amorphous SiO₂ with 4.1 OH groups/nm², Si atom (in C4H11O2Si; bonded to 2 O and C, and to O of the surface) of the adsorbed product of the step O-Si(nPr)(OMe)2* + H2O → O-Si(nPr)(OH)(OMe)* + MeOH (earlier: Si(nPr)(OMe)3 binds at O-H and loses OMe as MeOH), coverage 0.69 per nm² by PBEsol ΔSCF on r²SCAN+rVV10 geometries (remark: its lab check passed, but had no case like this; one small patch, and a learned potential made the glass; the surface is metastable, as it has a lower form; the product may have lower forms) => binding energy Eb of the silicon 2p3/2 level with respect to the vacuum level of the surface without adsorbates (calibrated to one measured line) 107.32 eV, Si 2p3/2 BE shift from the substrate signal -1.27 eV
bare (100)-oriented silicon surface with asymmetric dimers in a primitive (2×2) pattern, surface Si atom (bonded to 3 Si, and to C of the adsorbate; 0.4 Å below the adsorbate-free surface's top heavy atom; one of 4 alike) beside intact adsorbed pyrrole, coverage 0.85 per nm² by HSE06 ΔSCF on r²SCAN+rVV10 geometries => binding energy Eb of the silicon 2p3/2 level with respect to the vacuum level of the surface without adsorbates (calibrated to one measured line) 104.21 eV, Si 2p3/2 BE shift from the substrate signal -0.08 eV